Simulation summary

## Cs6OSe2 [P-3m1], at 1 GPa
DFT-HSE06 results
computed smallest direct gap: 3.075 eV
hole mass (harmonic mean over directions): 1.135 m_e